| crystal | system | theory | remark | result |
|---|---|---|---|---|
| amorphous Al2O3 with 7.2 OH per nm² | HfCl4 adsorbed on a full inhibitor layer of butylphosphonic acid (bound by BuPO3H2 + OH* → PC4H10O3* + H2O; 5.4 per nm²), 1.11 nm² cell | ωB97M-V//r2SCAN+rVV10 | not checked against measurements; one patch of a glass that a learned potential made; the reference layer relaxed to a lower form; the slab has a lower form | molecular ΔE_ads (negative for binding) -0.47 eV |
| amorphous InGaZnO4 | O atom (bonded to 2 In and 1 Zn at 1.95 to 2.08 Å), defect-free, quenched sample 7 | r2SCAN with semicore states | such values missed their lab check; a learned potential made the glass | ¹⁷O quadrupolar coupling constant C_Q 4.74 MHz |